Relaxed structures from a DFT study of the P vacancy at the In core of the 90° Shockley partial in InP (F-43m)

They can include metastable forms and reference structures, such as a clean host or a free molecule. Learned potentials proposed many of the starting structures, and made any amorphous part.

The defect in the dipole's cell (In288P287, charge +1), relaxed in r2SCAN:
575
Lattice="20.4103 -20.5032 0.021 22.9027 20.5032 -0.0398 0 0 16.707" pbc="T T T"
In 23.621 -16.653 0.022
P 16.282 -14.095 0.013
In 18.703 -13.24 0.012
P 11.419 -10.668 0.028
P 18.678 -10.679 0.006
P 28.306 -7.258 -0.001
In 30.706 -6.428 0.021
In 8.992 -6.324 0.029
P 30.785 -3.862 0.007
P 37.7 -3.929 0.001
P 8.94 -3.705 0.042
In 3.983 -2.967 0.022
In 1.128 0.433 0.007
P 36.878 2.935 -0.004
P 7.925 3.006 -0.002
In 17.305 3.847 -0.012
In 39.294 3.849 -0.023
In 24.478 3.872 -0.017
P 17.41 6.4 -0.002
P 24.599 6.429 -0.008
P 31.881 6.362 0.042
In 34.305 7.248 -0.002
In 19.805 7.26 -0.009
In 27.021 7.281 0.001
P 12.655 9.799 -0.017
P 19.835 9.816 0.002
P 27.068 9.848 -0.003
In 15.049 10.631 0.029
In 22.231 10.687 -0.009
In 29.489 10.714 0.012
P 22.191 13.248 -0.013
P 29.477 13.294 -0.006
In 17.398 14.026 -0.004
In 24.595 14.108 -0.016
P 24.475 16.665 -0.031
In 19.646 17.494 -0.028
P 3.56 -0.434 0.083
In 14.241 0.511 0.099
In 31.862 3.781 0.114
P 15.012 13.178 0.086
In 8.662 0.506 0.233
In 33.188 -3.087 0.289
P 33.935 -0.616 0.904
In 11.517 0.45 1.223
P 36.008 -0.629 1.746
P 30.049 -0.496 2.004
P 15.735 -0.406 2.017
P 22.929 -0.425 2.049
In 25.374 0.449 1.986
In 40.857 0.447 2.044
P 11.398 2.975 1.982
In 13.749 3.9 2.03
In 9.063 7.293 2.034
P 22.856 20.06 2.05
P 17.627 -17.509 2.094
In 20.038 -16.649 2.102
P 19.914 -14.095 2.098
P 27.079 -14.039 2.076
In 15.031 -13.274 2.102
In 22.32 -13.239 2.096
P 15.04 -10.693 2.099
P 22.288 -10.683 2.089
P 29.45 -10.671 2.077
In 31.862 -9.896 2.085
In 10.212 -9.771 2.121
In 17.468 -9.831 2.097
In 24.685 -9.815 2.09
P 31.848 -7.359 2.09
P 17.525 -7.263 2.097
P 24.723 -7.261 2.084
P 10.235 -7.177 2.118
In 12.697 -6.386 2.073
In 19.953 -6.407 2.089
In 27.124 -6.419 2.084
P 27.23 -3.86 2.072
P 5.256 -3.799 2.115
P 12.825 -3.799 2.058
P 20.103 -3.846 2.091
In 36.518 -3.143 2.103
In 22.527 -2.967 2.074
In 29.626 -3.038 2.092
In 15.325 -2.923 2.057
In 4.815 0.445 2.136
In 18.152 0.426 2.061
P 4.392 2.985 2.084
P 18.469 2.972 2.07
P 25.698 2.996 2.058
In 35.543 3.717 2.083
In 20.87 3.849 2.07
In 28.154 3.827 2.071
In 6.747 3.921 2.051
P 35.507 6.316 2.073
P 13.825 6.44 2.072
P 20.991 6.405 2.08
P 28.238 6.395 2.082
In 16.228 7.245 2.085
In 30.672 7.239 2.133
In 23.394 7.28 2.08
P 16.242 9.793 2.11
P 23.438 9.841 2.081
P 30.704 9.825 2.1
In 18.632 10.654 2.09
In 25.849 10.704 2.084
P 18.589 13.208 2.093
P 25.826 13.267 2.075
In 20.975 14.084 2.077
In 28.24 14.143 2.089
P 20.847 16.641 2.06
In 23.234 17.513 2.054
In 34.229 -6.54 2.221
In 7.664 -2.857 2.191
P 7.276 -0.331 2.245
P 33.031 2.885 2.252
P 34.17 -4.002 2.41
In 32.352 0.416 2.651
P 12.168 -0.395 3.719
In 28.826 0.429 4.036
In 37.089 0.425 3.996
In 11.606 -2.851 4.134
P 26.439 -0.436 4.123
P 39.571 -0.44 4.06
In 14.573 0.402 4.122
In 21.739 0.438 4.148
P 14.893 2.964 4.107
In 39.289 3.834 4.135
In 10.254 3.909 4.091
In 24.485 3.855 4.147
P 10.255 6.457 4.11
P 24.45 16.652 4.145
In 19.643 17.524 4.135
P 21.227 -17.52 4.19
In 23.624 -16.657 4.194
P 16.277 -14.109 4.185
P 23.506 -14.103 4.186
In 18.698 -13.25 4.184
In 25.897 -13.24 4.182
P 11.421 -10.683 4.2
P 18.68 -10.69 4.18
P 25.853 -10.69 4.178
In 28.252 -9.868 4.171
In 13.842 -9.798 4.188
In 21.093 -9.832 4.178
P 21.144 -7.273 4.173
P 28.252 -7.327 4.173
P 13.885 -7.215 4.188
In 30.665 -6.592 4.185
In 16.328 -6.37 4.181
In 23.548 -6.4 4.17
In 9.026 -6.245 4.213
P 30.645 -4.068 4.165
P 37.708 -3.907 4.204
P 16.443 -3.805 4.191
P 23.689 -3.844 4.162
P 9.06 -3.64 4.227
In 3.949 -2.979 4.191
In 18.907 -2.967 4.173
In 26.094 -2.983 4.158
P 3.556 -0.438 4.179
P 19.29 -0.427 4.179
In 1.145 0.434 4.158
P 29.35 2.949 4.181
P 22.062 2.986 4.152
P 36.849 2.968 4.152
P 7.855 3.109 4.158
In 17.285 3.825 4.153
P 17.397 6.383 4.173
P 24.605 6.418 4.16
P 31.875 6.351 4.245
In 19.793 7.246 4.168
In 34.307 7.23 4.168
In 12.647 7.278 4.157
In 27.026 7.279 4.166
P 12.641 9.818 4.168
P 19.827 9.802 4.174
P 27.076 9.848 4.167
In 15.05 10.608 4.206
In 22.222 10.677 4.17
In 29.498 10.728 4.182
P 22.18 13.235 4.164
P 29.509 13.311 4.168
In 17.397 14.04 4.187
In 24.582 14.096 4.16
In 31.846 3.771 4.334
P 15.029 13.148 4.262
In 8.293 0.587 4.422
In 32.93 -3.124 4.49
P 32.253 -0.634 5.129
In 10.793 0.583 5.625
P 30.172 -0.629 5.947
P 36.131 -0.502 6.144
P 20.11 -3.848 6.248
In 29.587 -3.125 6.238
P 22.923 -0.43 6.233
In 40.822 0.43 6.153
In 25.337 0.462 6.232
P 11.421 3.02 6.167
P 18.465 2.974 6.242
P 25.676 3.005 6.246
In 20.873 3.839 6.239
In 13.804 3.86 6.208
In 28.118 3.854 6.241
P 13.829 6.414 6.231
In 9.068 7.265 6.212
In 23.395 7.265 6.248
P 25.801 13.239 6.248
In 20.975 14.093 6.249
In 28.213 14.1 6.248
P 20.839 16.653 6.228
In 23.227 17.522 6.231
P 22.854 20.072 6.2
P 17.598 -17.521 6.268
In 20.015 -16.662 6.274
P 19.901 -14.105 6.276
P 27.079 -14.06 6.282
In 15.075 -13.236 6.278
In 22.309 -13.249 6.274
P 15.061 -10.67 6.27
P 22.278 -10.69 6.27
P 29.453 -10.689 6.256
In 31.855 -9.881 6.282
In 10.216 -9.776 6.288
In 17.485 -9.819 6.267
In 24.676 -9.823 6.262
P 17.537 -7.258 6.257
P 24.709 -7.27 6.262
P 31.849 -7.34 6.296
P 10.233 -7.187 6.289
In 19.961 -6.404 6.259
In 27.112 -6.446 6.263
In 12.668 -6.303 6.273
P 5.198 -3.851 6.272
P 27.193 -3.892 6.259
P 12.739 -3.716 6.278
In 36.513 -3.051 6.278
In 22.531 -2.972 6.25
In 7.602 -2.924 6.289
In 15.243 -2.911 6.292
P 15.597 -0.369 6.335
In 4.603 0.429 6.32
In 18.072 0.433 6.268
P 4.375 2.985 6.271
In 35.637 3.84 6.283
In 6.745 3.896 6.272
P 20.991 6.399 6.253
P 28.226 6.414 6.262
P 35.556 6.401 6.259
In 16.224 7.245 6.263
In 30.658 7.262 6.309
P 16.241 9.793 6.293
P 23.43 9.825 6.255
P 30.699 9.837 6.275
In 18.634 10.647 6.263
In 25.841 10.679 6.255
P 18.597 13.198 6.265
In 34.241 -6.532 6.365
P 6.964 -0.444 6.365
P 33.216 2.938 6.434
P 34.196 -3.987 6.485
In 33.848 0.462 6.824
P 10.562 -0.452 8.006
In 29.117 0.438 8.188
In 37.37 0.401 8.179
In 28.28 -9.821 8.34
P 13.899 -7.235 8.329
In 16.338 -6.396 8.345
P 16.484 -3.841 8.332
P 23.696 -3.831 8.342
In 18.93 -2.982 8.339
In 26.103 -2.955 8.338
In 11.27 -2.913 8.271
P 39.763 -0.451 8.297
P 19.34 -0.446 8.303
P 26.625 -0.425 8.251
In 21.749 0.444 8.308
P 7.928 2.986 8.336
P 22.06 2.991 8.332
P 29.382 2.979 8.31
P 14.993 3.119 8.321
In 39.295 3.846 8.334
In 10.29 3.888 8.271
In 17.373 3.906 8.338
In 24.478 3.866 8.334
P 10.256 6.434 8.297
P 24.593 6.421 8.344
In 12.654 7.252 8.318
In 19.83 7.284 8.344
P 12.65 9.792 8.335
P 27.051 9.826 8.35
In 22.236 10.693 8.344
P 29.439 13.243 8.345
P 22.184 13.25 8.34
In 24.587 14.102 8.336
P 24.454 16.658 8.322
In 19.648 17.494 8.328
P 21.212 -17.522 8.366
In 23.605 -16.653 8.369
P 16.283 -14.098 8.371
P 23.508 -14.095 8.363
In 18.703 -13.242 8.368
In 25.89 -13.195 8.351
P 11.417 -10.672 8.382
P 18.679 -10.68 8.361
P 25.874 -10.647 8.351
In 13.843 -9.807 8.357
In 21.093 -9.823 8.358
P 21.142 -7.262 8.353
P 28.307 -7.265 8.35
In 8.948 -6.377 8.377
In 23.549 -6.393 8.351
In 30.707 -6.432 8.372
P 30.786 -3.865 8.361
P 37.701 -3.929 8.355
P 8.854 -3.821 8.38
In 3.959 -2.984 8.367
P 3.513 -0.449 8.438
In 1.094 0.427 8.37
In 8.187 0.419 8.407
P 36.878 2.934 8.352
P 17.438 6.447 8.35
P 31.879 6.359 8.395
In 34.304 7.246 8.351
In 27.014 7.264 8.353
P 19.841 9.834 8.355
In 15.044 10.627 8.381
In 29.469 10.679 8.365
P 15.011 13.175 8.44
In 17.398 14.026 8.35
In 14.575 0.607 8.5
In 31.861 3.779 8.467
In 33.19 -3.089 8.642
P 33.936 -0.616 9.259
In 12.081 0.598 9.733
P 36.009 -0.63 10.101
P 12.758 -3.733 10.287
In 25.373 0.45 10.338
P 27.079 -14.055 10.425
P 22.289 -10.684 10.444
P 29.45 -10.678 10.427
In 31.861 -9.898 10.436
In 17.467 -9.827 10.449
In 24.685 -9.814 10.441
P 31.848 -7.36 10.444
P 17.523 -7.259 10.445
P 24.723 -7.26 10.436
In 19.949 -6.402 10.44
In 27.124 -6.418 10.433
In 12.675 -6.31 10.381
P 27.229 -3.859 10.424
P 20.102 -3.84 10.437
In 22.525 -2.961 10.425
In 29.626 -3.037 10.444
In 15.285 -2.931 10.4
P 30.045 -0.495 10.356
P 15.918 -0.444 10.42
P 22.926 -0.419 10.398
In 18.29 0.429 10.434
In 40.87 0.445 10.415
P 4.383 2.977 10.431
P 11.414 3.023 10.375
P 18.501 2.985 10.425
P 25.697 2.997 10.413
In 35.543 3.718 10.438
In 28.154 3.826 10.425
In 6.738 3.905 10.386
In 13.775 3.942 10.389
In 20.894 3.858 10.429
P 35.506 6.317 10.428
P 21.002 6.413 10.434
P 28.237 6.394 10.437
P 13.838 6.474 10.426
In 9.06 7.285 10.369
In 16.244 7.265 10.439
In 23.402 7.282 10.436
P 23.436 9.841 10.436
In 18.638 10.664 10.446
In 25.846 10.698 10.437
P 18.592 13.217 10.449
P 25.813 13.259 10.43
In 20.979 14.089 10.434
In 28.226 14.123 10.434
P 20.85 16.646 10.419
In 23.238 17.516 10.416
P 22.875 20.064 10.442
P 17.63 -17.511 10.453
In 20.04 -16.651 10.462
P 19.915 -14.097 10.454
In 15.03 -13.271 10.457
In 22.321 -13.241 10.453
P 15.039 -10.69 10.45
In 10.214 -9.77 10.474
P 10.234 -7.182 10.462
P 5.218 -3.821 10.469
In 36.52 -3.144 10.458
In 7.636 -2.93 10.491
In 4.755 0.432 10.492
In 30.672 7.237 10.489
P 16.247 9.809 10.465
P 30.704 9.82 10.454
In 34.23 -6.541 10.575
P 7.205 -0.394 10.606
P 33.029 2.886 10.606
P 34.171 -4.002 10.764
In 32.349 0.416 11.003
P 12.408 -0.476 12.104
In 11.607 -2.902 12.421
P 39.57 -0.439 12.421
In 28.823 0.43 12.389
In 37.089 0.427 12.351
P 21.24 -17.522 12.549
P 16.278 -14.107 12.538
P 23.51 -14.108 12.541
In 18.699 -13.249 12.538
In 25.898 -13.241 12.53
P 18.68 -10.688 12.531
P 25.854 -10.691 12.527
In 28.25 -9.863 12.516
In 13.838 -9.78 12.53
In 21.094 -9.829 12.53
P 21.143 -7.27 12.523
P 28.251 -7.323 12.523
P 13.875 -7.191 12.498
In 30.665 -6.59 12.538
In 16.328 -6.372 12.531
In 23.548 -6.397 12.521
In 9.031 -6.247 12.548
P 30.644 -4.067 12.517
P 16.446 -3.808 12.523
P 23.687 -3.84 12.513
In 18.913 -2.962 12.52
In 26.093 -2.982 12.51
P 26.435 -0.433 12.478
In 1.194 0.434 12.548
In 14.773 0.416 12.505
In 21.778 0.441 12.524
P 14.918 2.983 12.461
P 22.072 2.992 12.517
P 29.35 2.95 12.537
P 36.85 2.97 12.507
P 7.858 3.136 12.513
In 17.31 3.838 12.504
In 39.291 3.836 12.491
In 24.493 3.86 12.507
In 10.25 3.987 12.461
P 17.408 6.394 12.526
P 24.61 6.423 12.519
P 10.255 6.51 12.472
In 34.307 7.235 12.523
In 12.662 7.296 12.514
In 19.804 7.255 12.521
In 27.03 7.283 12.521
P 12.644 9.832 12.524
P 19.833 9.81 12.529
P 27.08 9.854 12.521
In 22.228 10.684 12.525
In 29.501 10.733 12.532
P 22.188 13.242 12.521
P 29.513 13.318 12.517
In 17.4 14.043 12.543
In 24.59 14.104 12.518
P 24.464 16.662 12.508
In 19.646 17.525 12.494
In 23.637 -16.662 12.555
P 11.421 -10.677 12.556
P 37.711 -3.904 12.561
P 9.06 -3.633 12.555
In 3.965 -2.972 12.558
P 3.63 -0.422 12.614
P 19.342 -0.428 12.579
P 31.876 6.354 12.601
In 15.055 10.615 12.563
P 15.032 13.154 12.618
In 8.191 0.607 12.744
In 31.845 3.772 12.689
In 32.93 -3.123 12.843
P 32.251 -0.633 13.481
In 10.824 0.808 13.508
P 30.17 -0.629 14.3
P 36.124 -0.502 14.494
In 40.829 0.434 14.508
P 17.606 -17.518 14.622
In 20.024 -16.661 14.629
P 19.904 -14.103 14.628
P 27.082 -14.043 14.635
In 15.074 -13.23 14.627
In 22.312 -13.248 14.627
P 15.058 -10.662 14.613
P 22.279 -10.69 14.621
P 29.451 -10.66 14.61
In 31.859 -9.871 14.639
In 10.219 -9.767 14.644
In 17.485 -9.819 14.619
In 24.676 -9.823 14.612
P 17.537 -7.258 14.607
P 24.709 -7.27 14.613
P 10.24 -7.167 14.639
In 19.961 -6.404 14.612
In 27.111 -6.446 14.615
In 12.691 -6.337 14.609
P 27.192 -3.892 14.611
P 5.255 -3.808 14.637
P 20.111 -3.848 14.599
P 12.787 -3.718 14.586
In 29.585 -3.124 14.59
In 22.533 -2.972 14.605
In 36.511 -3.05 14.631
In 7.66 -2.86 14.624
In 15.305 -2.904 14.635
P 22.936 -0.432 14.613
In 25.347 0.464 14.597
P 4.4 2.982 14.632
P 11.415 3.046 14.552
P 18.46 2.976 14.604
P 25.681 3.008 14.605
In 20.871 3.843 14.601
In 35.637 3.842 14.636
In 6.754 3.918 14.645
In 13.813 3.861 14.565
In 28.122 3.859 14.598
P 13.832 6.413 14.585
P 20.993 6.403 14.609
P 28.23 6.421 14.618
P 35.556 6.403 14.612
In 16.229 7.243 14.617
In 9.06 7.303 14.575
In 23.398 7.273 14.605
P 16.244 9.791 14.648
P 23.44 9.835 14.611
P 30.703 9.849 14.629
In 18.637 10.646 14.618
In 25.852 10.697 14.61
P 18.6 13.198 14.621
P 25.827 13.261 14.604
In 20.979 14.094 14.605
In 28.241 14.134 14.6
P 20.846 16.654 14.585
In 23.235 17.525 14.591
P 22.863 20.073 14.561
P 31.849 -7.332 14.65
In 34.241 -6.528 14.72
In 4.776 0.437 14.744
In 18.095 0.434 14.656
In 30.661 7.27 14.665
P 34.194 -3.984 14.839
P 15.62 -0.369 14.753
P 33.216 2.94 14.787
P 7.219 -0.355 14.897
In 33.843 0.463 15.177
In 29.123 0.438 16.544
In 37.364 0.402 16.526
P 39.752 -0.453 16.639
P 26.634 -0.428 16.611
P 10.263 6.486 16.649
P 21.225 -17.518 16.719
P 23.512 -14.094 16.715
In 25.89 -13.187 16.71
P 25.873 -10.64 16.704
In 13.849 -9.815 16.709
In 21.093 -9.824 16.71
In 28.277 -9.812 16.7
P 21.142 -7.263 16.706
P 13.904 -7.24 16.687
In 16.348 -6.404 16.702
In 23.551 -6.396 16.704
P 16.497 -3.85 16.692
P 23.697 -3.835 16.697
In 11.454 -3.272 16.704
In 18.943 -2.988 16.695
In 26.104 -2.957 16.693
P 19.328 -0.45 16.695
In 21.74 0.444 16.68
P 14.917 3.01 16.675
P 22.057 2.992 16.69
P 29.385 2.979 16.664
In 10.253 3.957 16.66
In 12.67 7.262 16.676
